{"formula": "LiCaHg", "sg": "Pnma", "xc": "r²SCAN, for the best-conducting or the mean polarisation", "lowest plasmon energy (best-conducting or mean polarization) [eV]": 4.01}
{"formula": "Ca₂Cu", "sg": "Pnma, orthorhombic", "xc": "r²SCAN+rVV10, for the best-conducting or the mean polarisation", "lowest plasmon energy (best-conducting or mean polarization) [eV]": 9.18}
{"formula": "MgPdSi", "sg": "F4̄3m, cubic", "xc": "r²SCAN, for the best-conducting or the mean polarisation", "lowest plasmon energy (best-conducting or mean polarization) [eV]": 3.00}
{"formula": "BaMgIn₃", "sg": "I4̄m2, tetragonal", "case": "wavelength: 250, thickness: 10", "xc": "PBEsol, for the best-conducting or the mean polarisation", "remark": "above a zero of ε1 at 0.95 eV that is too damped to count", "lowest plasmon energy (best-conducting or mean polarization) [eV]": 10.35}
{"formula": "CaIn₂Sn", "sg": "P4/mmm, tetragonal", "case": "wavelength: 532, thickness: 10", "xc": "PBEsol, for the best-conducting or the mean polarisation", "lowest plasmon energy (best-conducting or mean polarization) [eV]": 11.88}
{"formula": "BaBi₂Sb", "sg": "P4₂/mmc, tetragonal", "xc": "r²SCAN, for the best-conducting or the mean polarisation", "lowest plasmon energy (best-conducting or mean polarization) [eV]": 9.86}
{"formula": "BaHg₄In₂Ge₂", "sg": "P4/mmm, tetragonal", "case": "wavelength: 532, thickness: 10", "xc": "PBEsol, for the best-conducting or the mean polarisation", "lowest plasmon energy (best-conducting or mean polarization) [eV]": 9.78}
{"formula": "AgS₂", "sg": "Pa3̄, cubic", "xc": "r²SCAN, for the best-conducting or the mean polarisation", "lowest plasmon energy (best-conducting or mean polarization) [eV]": 1.98}